Relaxed structures from a DFT study of an N vacancy near the interface of SiO2 on GaN(1-100)

They can include metastable forms and reference structures, such as a clean host or a free molecule. Learned potentials proposed many of the starting structures, and made any amorphous part.

A periodic cell (Ga80H4N79O70Si35, charge +2, net moment 1 μB), relaxed in r2SCAN:
268
Lattice="12.7344 0 0 0 10.3688 0 -0.7418 0.9081 25.2844" pbc="T T T"
N 10.9 4.699 0.417
Ga 10.91 2.725 0.582
N 4.577 4.827 0.63
Ga 10.94 7.931 0.642
Ga 1.398 8.034 0.601
N 10.861 9.883 0.632
N 1.47 10.023 0.599
Ga 1.411 2.786 0.677
N 7.719 4.609 0.707
N 1.401 4.739 0.668
Ga 7.744 8.009 0.691
Ga 4.598 2.871 0.794
Ga 4.554 8.049 0.795
N 4.627 10.002 0.827
Ga 7.737 2.692 0.931
N 7.704 9.974 0.903
Ga 12.526 0.229 1.48
Ga 9.346 5.358 1.54
Ga 12.487 5.417 1.459
N 12.516 2.179 1.569
Ga 6.173 5.418 1.648
Ga 2.974 5.471 1.586
N 9.351 7.305 1.627
N 12.554 7.367 1.591
Ga 9.356 0.203 1.708
Ga 2.992 0.27 1.683
N 9.411 2.148 1.719
N 2.987 2.221 1.682
N 2.924 7.41 1.677
N 6.163 7.36 1.687
Ga 6.154 0.257 1.829
N 6.119 2.196 1.83
Ga 12.516 2.812 3.401
N 2.977 4.799 3.439
N 9.356 4.766 3.424
N 12.513 4.776 3.352
Ga 12.538 7.998 3.417
N 12.534 9.961 3.374
Ga 2.974 2.843 3.492
Ga 9.377 2.813 3.506
N 6.158 4.793 3.501
Ga 2.947 8.015 3.496
Ga 6.164 7.992 3.515
Ga 9.359 7.964 3.455
N 9.36 9.92 3.522
N 2.972 9.971 3.502
Ga 6.156 2.844 3.596
N 6.155 9.939 3.612
Ga 1.358 5.419 4.326
Ga 10.954 5.412 4.334
Ga 1.358 0.239 4.357
Ga 4.547 0.238 4.446
Ga 7.779 0.221 4.439
Ga 10.97 0.214 4.366
N 1.362 2.194 4.378
N 7.782 2.179 4.448
N 10.966 2.17 4.407
Ga 4.553 5.435 4.391
Ga 7.777 5.416 4.38
N 1.361 7.368 4.423
N 4.544 7.378 4.434
N 7.77 7.359 4.423
N 10.965 7.359 4.396
N 4.544 2.192 4.457
Ga 1.367 2.82 6.201
Ga 10.94 2.819 6.216
N 1.372 4.778 6.204
N 7.771 4.782 6.24
N 10.947 4.777 6.209
Ga 1.378 8.009 6.244
Ga 7.767 8.008 6.245
Ga 10.96 8.002 6.224
N 1.374 9.961 6.218
N 10.956 9.953 6.227
Ga 4.562 2.833 6.258
Ga 7.773 2.828 6.256
N 4.565 4.788 6.251
Ga 4.556 8.013 6.26
N 4.554 9.96 6.279
N 7.768 9.957 6.278
N 2.958 2.182 7.142
N 12.518 2.177 7.146
Ga -0.208 5.42 7.126
Ga 2.958 5.427 7.118
Ga 6.175 5.428 7.138
Ga 9.367 5.42 7.142
Ga -0.201 10.589 7.143
Ga 2.955 10.595 7.147
Ga 6.161 10.607 7.147
Ga 9.369 10.603 7.146
N 6.17 2.195 7.168
N 9.361 2.19 7.188
N -0.189 7.364 7.221
N 2.958 7.372 7.223
N 6.157 7.376 7.176
N 9.374 7.37 7.165
Ga -0.245 2.816 8.946
Ga 2.979 2.818 8.941
Ga 6.177 2.849 8.977
Ga 9.34 2.838 9.008
N -0.215 4.775 9.017
N 2.973 4.779 8.996
N 6.18 4.804 9.002
N 9.372 4.79 9.007
Ga 6.163 8.03 8.992
Ga 9.375 8.026 8.976
N -0.201 9.94 9
N 2.968 9.95 8.999
N 6.156 9.976 8.988
N 9.359 9.978 8.998
Ga -0.185 7.994 9.056
Ga 2.977 8.006 9.061
N 1.363 2.14 9.8
N 4.574 2.199 9.867
N 10.932 2.203 9.944
Ga 1.383 5.405 9.87
Ga 7.786 5.428 9.91
Ga 4.58 5.464 9.862
N 7.776 7.378 9.878
Ga 1.386 10.533 9.916
Ga 4.566 10.606 9.893
Ga 7.745 10.641 9.87
Ga 10.948 10.608 9.903
N 7.74 2.228 9.965
Ga 10.936 5.428 9.954
N 4.569 7.405 10.003
N 10.957 7.371 9.971
N 1.414 7.331 10.144
Ga 1.335 2.736 11.563
Ga 7.792 8.084 11.647
Ga 4.557 2.851 11.653
N 4.609 4.824 11.689
N 4.555 10.017 11.733
N 7.725 10.024 11.687
N 10.953 9.972 11.737
Ga 7.706 2.845 11.817
Ga 10.914 2.857 11.76
N 7.811 4.789 11.782
N 10.899 4.811 11.825
Ga 10.944 8.034 11.772
Ga 4.634 8.105 11.831
N 1.398 9.924 11.774
Ga 1.419 8.001 12.035
N 2.918 2.248 12.467
N -0.186 2.172 12.601
Ga 6.236 5.443 12.628
N 6.274 7.385 12.63
Ga 9.329 10.615 12.605
N 9.329 2.177 12.656
N 9.328 7.453 12.673
Ga -0.202 10.542 12.693
Ga 2.978 10.618 12.723
Ga 6.151 10.608 12.695
N 6.065 2.208 12.77
Ga 9.293 5.477 12.823
Ga 3.355 5.594 12.838
N -0.244 7.338 12.96
Ga 12.187 5.466 13.054
N 3.159 7.46 13.152
H 9.372 2.449 13.641
O 2.371 4.511 13.804
Si 2.748 2.952 14.056
O 5.968 4.539 14.178
O 6.105 9.59 14.207
O 9.174 9.817 14.204
H 2.955 10.387 14.222
Si -0.031 2.724 14.259
Si 6.397 8.023 14.285
Si 9.233 8.225 14.284
O -0.166 9.65 14.285
Si 5.701 2.97 14.354
O -0.27 4.309 14.353
O 9.589 5.087 14.58
Si 12.172 8.134 14.578
O 1.457 2.302 14.759
O 4.143 2.721 14.777
O 7.849 7.635 14.912
O 11.589 1.863 15.028
O 5.233 7.148 14.984
Si 3.663 7.561 14.968
O 10.624 7.811 14.97
O 6.461 2.214 15.52
O 3.665 8.988 15.73
O 2.906 6.427 15.829
O 0.19 7.381 15.77
Si 9.399 4.704 16.154
O 7.917 4.119 16.361
Si 11.341 2.228 16.599
O 10.409 3.52 16.582
Si 7.251 2.738 16.834
O 8.231 1.497 17.065
O 0.039 2.605 17.224
O 9.611 5.852 17.258
O 10.723 0.975 17.39
Si 0.113 7.575 17.408
Si 3.89 9.197 17.354
Si 2.809 6.398 17.488
O 0.416 9.153 17.582
O 2.788 10.319 17.724
O 1.262 6.557 17.922
O 3.633 7.708 17.958
O 5.297 9.634 18.025
O 3.445 5.074 18.137
Si 9.3 1.068 18.171
O 6.412 3.05 18.156
O 11.484 7.271 18.181
Si 1.424 9.976 18.537
Si 10.114 6.534 18.638
Si 0.43 2.474 18.796
O 8.919 10.031 18.779
O 1.67 3.42 19.049
O 0.775 0.938 19.126
O 8.934 7.518 19.117
O 9.387 2.241 19.283
Si 3.12 3.998 19.327
O 4.195 2.805 19.363
Si 5.778 2.568 19.561
Si 5.634 9.848 19.633
O 11.923 2.955 19.687
O 1.825 8.955 19.693
O 6.081 1.016 19.829
Si 8.528 8.893 19.844
O 10.434 5.604 19.94
O 6.917 8.949 20.085
Si 10.582 2.39 20.382
O 4.293 9.58 20.523
O 6.393 3.381 20.818
O 3.114 4.665 20.787
O 10.895 0.903 20.897
O 3.337 7.222 20.905
Si 2.917 8.759 20.855
O 8.163 5.322 21.159
O 5.477 5.792 21.223
O 9.429 9.099 21.187
Si 9.763 5.067 21.328
O 10.088 3.481 21.457
Si 3.88 5.863 21.523
Si 6.696 4.777 21.57
O 12.062 8.984 21.759
Si 10.72 9.915 21.763
O 2.064 9.132 22.16
O 10.348 5.745 22.712
Si 0.576 9.278 22.791
O 3.483 5.775 23.103
O 0.316 10.866 23.113
O 6.711 4.681 23.191
O 10.533 10.44 23.273
O 2.635 0.878 23.843
O 8.217 11.029 23.821
O 5.434 11.057 23.886
O 8.276 6.618 23.957
Si 9.883 6.464 24.098
O 5.628 6.822 24.138
O 0.537 8.415 24.155
Si 9.751 1.034 24.267
Si 1.102 1.281 24.254
Si 6.905 5.865 24.262
O 10.094 2.599 24.355
O 0.795 2.844 24.363
Si 4.036 6.612 24.36
O 10.454 7.923 24.363
Si 6.866 1.159 24.538
Si 4.037 1.292 24.495
O 4.084 2.888 24.539
O 3.461 8.088 24.52
H 7.049 8.719 24.469
O 6.959 2.731 24.659
H 0.692 5.986 24.986

A periodic cell (Ga80H4N79O70Si35, charge +3), relaxed in r2SCAN:
268
Lattice="12.7344 0 0 0 10.3688 0 -0.7418 0.9081 25.2844" pbc="T T T"
N 10.892 4.693 0.43
Ga 10.896 2.718 0.587
N 4.566 4.814 0.629
Ga 1.384 8.028 0.594
N 10.847 9.877 0.635
N 1.452 10.017 0.604
Ga 1.394 2.78 0.686
N 7.714 4.596 0.714
N 1.387 4.731 0.676
Ga 10.927 7.928 0.653
Ga 7.73 7.997 0.695
Ga 4.584 2.86 0.798
Ga 4.541 8.037 0.793
N 4.612 9.99 0.834
Ga 7.722 2.68 0.937
N 7.689 9.961 0.911
Ga 12.509 0.222 1.481
Ga 9.335 5.348 1.544
Ga 12.474 5.411 1.464
N 12.499 2.171 1.579
Ga 6.162 5.405 1.644
Ga 2.962 5.462 1.581
N 9.338 7.295 1.637
N 12.543 7.361 1.599
Ga 9.34 0.193 1.71
Ga 2.975 0.26 1.685
N 9.396 2.138 1.728
N 2.971 2.211 1.69
N 6.148 7.347 1.692
N 2.909 7.401 1.677
Ga 6.139 0.245 1.832
N 6.104 2.184 1.839
Ga 12.494 2.803 3.406
N 2.958 4.79 3.444
N 9.336 4.755 3.434
N 12.492 4.766 3.363
Ga 12.52 7.991 3.42
N 12.512 9.953 3.382
Ga 2.954 2.833 3.495
Ga 9.357 2.802 3.511
N 6.143 4.782 3.506
Ga 2.927 8.005 3.494
Ga 6.146 7.98 3.516
Ga 9.338 7.955 3.46
N 9.339 9.91 3.529
N 2.95 9.961 3.509
Ga 6.138 2.832 3.601
N 6.136 9.928 3.62
Ga 1.337 5.411 4.321
Ga 10.93 5.403 4.334
Ga 1.335 0.229 4.357
Ga 4.526 0.227 4.444
Ga 7.758 0.21 4.443
Ga 10.947 0.204 4.368
N 1.341 2.185 4.39
N 10.946 2.16 4.421
Ga 4.537 5.425 4.382
Ga 7.758 5.405 4.386
N 7.751 7.348 4.434
N 10.946 7.349 4.407
N 1.342 7.359 4.433
N 4.523 7.367 4.439
N 4.523 2.181 4.466
N 7.763 2.169 4.46
Ga 1.34 2.809 6.207
Ga 10.912 2.805 6.226
N 1.344 4.77 6.216
N 10.912 4.763 6.22
Ga 1.35 8.001 6.247
Ga 7.744 7.998 6.249
Ga 10.928 7.995 6.227
N 10.927 9.944 6.237
N 1.345 9.953 6.23
Ga 4.54 2.818 6.261
Ga 7.751 2.817 6.264
N 4.549 4.773 6.251
N 7.75 4.772 6.257
Ga 4.534 8.004 6.257
N 7.743 9.947 6.288
N 4.526 9.95 6.285
Ga 2.95 5.417 7.085
Ga 6.153 5.419 7.141
Ga 12.481 5.409 7.105
Ga 2.928 10.589 7.141
Ga 6.134 10.596 7.147
Ga 12.5 10.585 7.142
N 2.93 2.176 7.157
N 6.145 2.184 7.178
N 9.337 2.181 7.208
N 12.494 2.173 7.169
Ga 9.341 5.411 7.161
N 2.929 7.359 7.233
N 6.131 7.365 7.183
N 9.348 7.361 7.183
N 12.517 7.35 7.238
Ga 9.341 10.593 7.155
Ga 2.951 2.798 8.954
Ga 6.15 2.838 8.981
Ga 9.313 2.831 9.024
Ga 12.455 2.798 8.97
N -0.25 4.76 9.049
N 2.946 4.763 9.001
N 6.146 4.792 9.014
N 9.354 4.783 9.04
Ga 6.136 8.02 8.993
Ga 9.339 8.015 8.991
N -0.251 9.935 9.007
N 2.941 9.944 9.004
N 6.122 9.964 8.992
N 9.326 9.968 9.013
Ga -0.253 8 9.061
Ga 2.966 8.013 9.059
Ga 1.355 5.528 9.616
N 1.333 2.125 9.825
N 4.545 2.189 9.877
Ga 7.752 5.416 9.912
Ga 4.551 5.457 9.875
N 7.74 7.364 9.894
Ga 1.348 10.47 9.905
Ga 4.54 10.596 9.9
Ga 7.708 10.633 9.87
Ga 10.904 10.601 9.927
N 7.71 2.219 9.978
N 10.904 2.199 9.978
Ga 10.91 5.422 10.015
N 4.538 7.391 10.004
N 10.918 7.362 10.003
N 1.373 7.34 10.157
Ga 1.313 2.366 11.633
Ga 4.534 2.835 11.66
N 4.556 4.809 11.693
Ga 7.739 8.083 11.655
N 4.528 9.986 11.735
N 7.676 10.018 11.687
Ga 7.67 2.818 11.829
Ga 10.876 2.867 11.793
N 7.754 4.765 11.803
Ga 10.898 8.009 11.811
Ga 4.594 8.078 11.829
N 1.339 9.893 11.79
N 10.898 9.949 11.76
N 10.858 4.81 11.888
Ga 1.338 7.94 12.098
N 2.932 2.155 12.493
N -0.243 2.129 12.646
Ga 6.184 5.429 12.623
N 6.227 7.366 12.639
Ga 9.274 10.607 12.607
N 9.293 2.166 12.678
N 9.264 7.454 12.701
Ga -0.275 10.493 12.73
Ga 6.114 10.592 12.709
N 6.034 2.197 12.789
Ga 9.221 5.49 12.781
Ga 2.968 10.521 12.753
Ga 3.405 5.576 12.959
N -0.36 7.314 13.051
N 3.112 7.447 13.161
Ga 11.8 5.486 13.451
H 9.319 2.407 13.672
O 2.36 4.422 13.75
Si 2.74 2.88 14.072
O 5.83 4.546 14.175
O 6.053 9.57 14.215
O 9.056 9.832 14.209
H 2.886 10.291 14.242
Si -0.024 2.674 14.305
Si 6.339 8.002 14.297
Si 9.155 8.246 14.311
O -0.183 9.672 14.343
Si 5.664 2.959 14.372
O -0.149 4.256 14.429
O 9.953 5.201 14.537
Si 12.103 8.172 14.632
O 1.461 2.198 14.755
O 4.125 2.647 14.811
O 7.789 7.605 14.928
O 5.166 7.132 14.987
Si 3.606 7.588 14.975
O 10.546 7.899 15.027
O 11.579 1.851 15.083
O 6.482 2.27 15.536
O 3.64 9.012 15.728
O 2.81 6.458 15.8
O 0.098 7.382 15.814
O 8.115 4.109 16.088
Si 9.591 4.75 16.139
O 10.591 3.604 16.649
Si 11.429 2.234 16.664
Si 7.382 2.823 16.762
O 8.345 1.574 17.008
O 0.159 2.542 17.244
O 9.632 5.889 17.259
Si 0.084 7.61 17.45
Si 3.879 9.208 17.356
O 10.785 1.008 17.466
Si 2.756 6.416 17.465
O 0.432 9.178 17.596
O 2.792 10.34 17.739
O 1.222 6.57 17.94
O 3.609 7.708 17.926
O 3.402 5.077 18.05
O 5.299 9.624 18
O 6.621 3.218 18.114
Si 9.328 1.098 18.182
O 11.453 7.352 18.23
Si 1.444 9.975 18.571
Si 10.102 6.577 18.666
O 8.898 10.052 18.733
Si 0.494 2.45 18.838
O 1.749 3.366 19.113
O 8.893 7.535 19.118
O 0.799 0.915 19.212
O 9.394 2.259 19.307
O 4.33 2.917 19.251
Si 3.178 4.032 19.285
Si 5.904 2.66 19.472
Si 5.646 9.92 19.593
O 6.149 1.085 19.666
O 11.948 2.967 19.654
O 1.871 8.923 19.689
Si 8.516 8.932 19.829
O 10.451 5.639 19.947
O 6.91 9.016 20.087
Si 10.616 2.41 20.382
O 4.299 9.707 20.496
O 3.175 4.749 20.718
O 6.48 3.398 20.788
O 10.931 0.925 20.895
Si 2.967 8.818 20.866
O 3.476 7.313 20.952
O 8.211 5.347 21.183
O 5.541 5.801 21.225
O 9.441 9.137 21.152
Si 9.805 5.088 21.345
O 10.146 3.506 21.46
Si 3.946 5.904 21.514
Si 6.75 4.783 21.575
O 12.07 8.994 21.751
Si 10.734 9.934 21.752
O 2.076 9.176 22.151
O 10.382 5.758 22.733
Si 0.584 9.29 22.783
O 3.509 5.766 23.081
O 0.301 10.873 23.115
O 6.741 4.666 23.194
O 10.52 10.444 23.264
O 8.202 11.017 23.828
O 2.618 0.875 23.855
O 5.417 11.042 23.893
O 8.283 6.613 23.969
Si 9.889 6.466 24.113
O 5.631 6.804 24.146
O 0.549 8.42 24.144
Si 9.736 1.027 24.266
Si 1.085 1.282 24.26
Si 6.912 5.853 24.267
O 10.074 2.594 24.361
O 0.778 2.845 24.372
Si 4.036 6.597 24.354
O 10.459 7.924 24.38
Si 6.85 1.145 24.544
Si 4.023 1.283 24.501
O 4.075 2.878 24.547
O 3.459 8.072 24.518
H 7.04 8.706 24.474
O 6.939 2.717 24.668
H 0.674 5.973 24.991

A periodic cell (Ga80H4N79O70Si35, charge +3), relaxed in r2SCAN:
268
Lattice="12.7344 0 0 0 10.3688 0 -0.7418 0.9081 25.2844" pbc="T T T"
N 10.903 4.694 0.416
Ga 10.918 2.722 0.577
N 4.585 4.821 0.641
Ga 10.949 7.928 0.623
Ga 1.403 8.038 0.592
N 10.869 9.881 0.625
N 1.476 10.027 0.6
Ga 1.419 2.789 0.679
N 7.722 4.616 0.714
N 1.41 4.741 0.668
Ga 7.75 8.008 0.688
Ga 4.606 2.868 0.796
Ga 4.557 8.043 0.78
N 4.632 9.998 0.826
Ga 7.743 2.696 0.929
N 7.71 9.97 0.905
Ga 12.493 5.421 1.447
Ga 12.532 0.232 1.472
Ga 9.354 5.361 1.534
N 12.524 2.181 1.571
Ga 6.178 5.421 1.648
Ga 2.981 5.475 1.583
N 9.361 7.307 1.622
N 12.56 7.37 1.587
Ga 9.363 0.203 1.701
Ga 2.998 0.271 1.68
N 9.418 2.149 1.719
N 2.995 2.222 1.689
N 2.929 7.414 1.676
N 6.165 7.362 1.685
Ga 6.161 0.257 1.825
N 6.128 2.196 1.834
Ga 12.528 2.82 3.397
N 2.992 4.807 3.444
N 9.37 4.772 3.424
N 12.529 4.783 3.351
Ga 9.372 7.972 3.446
Ga 12.55 8.007 3.408
N 12.547 9.969 3.377
Ga 9.391 2.819 3.501
Ga 2.988 2.85 3.492
N 6.175 4.799 3.505
Ga 2.96 8.025 3.49
Ga 6.177 8 3.507
N 9.373 9.928 3.523
N 2.986 9.979 3.507
Ga 6.172 2.849 3.595
N 6.17 9.946 3.616
Ga 1.373 5.431 4.315
Ga 10.967 5.422 4.319
Ga 1.371 0.249 4.352
Ga 4.562 0.248 4.443
Ga 7.794 0.23 4.437
Ga 10.982 0.224 4.361
N 1.375 2.205 4.387
N 10.981 2.18 4.413
Ga 4.572 5.446 4.38
Ga 7.794 5.426 4.376
N 1.374 7.379 4.427
N 4.558 7.388 4.436
N 7.785 7.369 4.423
N 10.979 7.369 4.396
N 4.558 2.202 4.465
N 7.799 2.189 4.455
Ga 1.388 2.836 6.202
Ga 10.957 2.83 6.216
N 1.397 4.796 6.213
N 4.598 4.799 6.25
N 7.797 4.798 6.245
N 10.965 4.788 6.203
Ga 1.397 8.028 6.239
Ga 7.789 8.024 6.238
Ga 10.973 8.022 6.214
N 1.395 9.98 6.228
N 10.974 9.972 6.234
Ga 4.589 2.844 6.258
Ga 7.797 2.843 6.257
Ga 4.582 8.032 6.253
N 4.575 9.977 6.287
N 7.788 9.973 6.286
Ga -0.203 5.44 7.091
Ga 3.003 5.446 7.084
Ga 6.204 5.449 7.133
Ga 9.393 5.44 7.138
Ga -0.185 10.614 7.138
Ga 2.978 10.619 7.143
Ga 6.184 0.256 7.152
N -0.194 2.201 7.161
N 2.979 2.206 7.158
N 6.194 2.213 7.178
N 9.383 2.209 7.203
N -0.17 7.381 7.226
N 2.978 7.388 7.23
N 6.178 7.396 7.18
N 9.395 7.39 7.17
Ga 9.388 10.622 7.152
Ga -0.224 2.835 8.956
Ga 3.015 2.835 8.952
Ga 6.214 2.872 8.98
Ga 9.367 2.861 9.02
N -0.186 4.797 9.03
N 3.018 4.8 9.014
N 6.214 4.827 9.003
N 9.422 4.812 9.005
Ga -0.193 8.039 9.046
Ga 6.199 8.056 8.991
Ga 9.395 8.054 8.976
N -0.185 9.973 9.008
N 3.002 9.981 9.009
N 6.18 9.999 9.002
N 9.382 10.006 9.015
Ga 3.03 8.049 9.053
Ga 1.417 5.563 9.606
N 1.391 2.174 9.817
N 4.608 2.224 9.88
Ga 4.635 5.489 9.876
Ga 7.833 5.458 9.892
N 7.804 7.41 9.886
Ga 1.411 10.522 9.911
Ga 4.599 10.63 9.913
Ga 10.965 10.635 9.924
Ga 7.766 10.67 9.889
N 10.964 2.231 9.97
N 7.766 2.254 9.987
Ga 10.964 5.457 9.979
N 4.599 7.425 10.012
N 10.978 7.398 9.983
N 1.44 7.379 10.14
Ga 1.369 2.457 11.617
Ga 4.612 2.853 11.666
N 4.673 4.836 11.721
N 7.877 4.823 11.736
Ga 7.824 8.124 11.655
N 7.74 10.067 11.714
Ga 7.734 2.888 11.838
Ga 10.943 2.887 11.785
Ga 10.957 8.048 11.788
Ga 4.679 8.132 11.832
N 1.415 9.958 11.8
N 4.589 10.037 11.761
N 10.969 9.991 11.76
N 10.974 4.836 11.853
Ga 1.425 8.025 12.055
N 2.994 2.168 12.49
Ga 6.318 5.5 12.595
N 6.306 7.428 12.631
Ga 9.346 10.646 12.629
N -0.164 2.179 12.661
N 9.357 2.21 12.68
N 9.347 7.472 12.69
Ga -0.21 10.538 12.749
N 6.078 2.263 12.843
Ga 9.319 5.49 12.841
Ga 3.362 5.626 12.775
Ga 3.032 10.574 12.796
Ga 6.176 10.646 12.751
N -0.225 7.352 12.972
O 1.974 4.491 13.055
Ga 12.209 5.485 13.145
N 3.169 7.461 13.149
H 9.397 2.494 13.662
Si 2.672 3.161 13.859
O 6.417 4.618 14.165
O 6.095 9.6 14.243
O 9.19 9.838 14.223
Si -0.027 2.766 14.323
Si 6.408 8.033 14.302
Si 9.246 8.244 14.304
O -0.118 9.646 14.328
H 2.945 10.351 14.291
Si 5.723 3.201 14.355
O 4.091 3.582 14.453
O -0.361 4.325 14.459
O 9.568 5.078 14.591
Si 12.19 8.134 14.598
O 1.531 2.533 14.782
O 7.86 7.658 14.927
O 11.651 1.804 15.037
O 5.244 7.119 14.963
Si 3.668 7.504 14.966
O 10.64 7.826 14.984
O 6.033 2.369 15.675
O 3.626 8.912 15.74
O 2.913 6.307 15.76
O 0.207 7.33 15.753
Si 9.355 4.63 16.148
O 7.893 3.983 16.309
O 10.403 3.466 16.538
Si 11.284 2.139 16.597
Si 7.082 2.732 16.887
O 7.985 1.419 17.068
O 10.532 0.893 17.262
O -0.024 2.438 17.27
O 9.502 5.755 17.282
Si 2.788 6.276 17.441
Si 0.087 7.472 17.4
Si 3.844 9.101 17.374
O 0.36 9.048 17.625
O 2.728 10.212 17.736
O 1.242 6.439 17.87
O 3.609 7.584 17.918
O 5.25 9.546 18.03
Si 9.149 1.029 18.114
O 3.401 4.942 18.084
O 11.445 7.131 18.122
O 6.389 3.141 18.265
Si 10.056 6.465 18.63
Si 1.379 9.862 18.576
Si 0.392 2.354 18.841
O 8.825 10.014 18.796
O 1.655 3.282 19.052
O 8.912 7.497 19.091
O 0.727 0.816 19.189
O 9.345 2.232 19.186
Si 3.068 3.942 19.347
O 4.184 2.797 19.5
Si 5.77 2.545 19.64
Si 5.604 9.812 19.628
O 11.887 2.88 19.707
O 1.825 8.819 19.697
O 6.082 0.977 19.763
Si 8.479 8.849 19.848
O 10.385 5.561 19.944
O 6.866 8.893 20.099
Si 10.5 2.346 20.338
O 4.25 9.616 20.514
O 2.974 4.73 20.744
O 10.773 0.854 20.854
O 6.425 3.259 20.934
Si 2.912 8.751 20.886
O 3.423 7.254 21.016
O 8.117 5.295 21.168
O 5.422 5.646 21.206
O 9.388 9.033 21.191
Si 9.714 5.022 21.33
O 10.003 3.427 21.423
Si 3.843 5.819 21.541
Si 6.676 4.705 21.61
O 12.038 8.993 21.746
Si 10.667 9.882 21.75
O 2.03 9.173 22.151
O 10.316 5.692 22.713
Si 0.543 9.299 22.785
O 3.473 5.711 23.127
O 0.292 10.886 23.118
O 6.702 4.675 23.229
O 10.515 10.424 23.26
O 2.633 0.877 23.843
O 8.216 11.027 23.82
O 5.433 11.053 23.886
O 8.273 6.626 23.962
Si 9.879 6.448 24.09
O 5.617 6.823 24.133
O 0.518 8.431 24.147
Si 9.752 1.03 24.257
Si 1.101 1.288 24.251
Si 6.901 5.878 24.271
O 10.102 2.595 24.351
O 0.805 2.853 24.366
Si 4.027 6.59 24.359
O 10.465 7.903 24.352
Si 6.867 1.154 24.538
Si 4.037 1.29 24.492
O 4.088 2.885 24.543
O 3.438 8.062 24.517
H 7.046 8.714 24.467
O 6.963 2.725 24.665
H 0.704 5.982 24.984
